Computed values

WNi4 (space group I4/m) by DFT (r2SCAN) (remark: not checked against measurements) => S_F, summed over both spins 25.2 Å⁻², Fermi velocity averaged over the Fermi surface 2.70 ×10⁵ m/s, density of states at the Fermi level 0.890 states/(eV atom)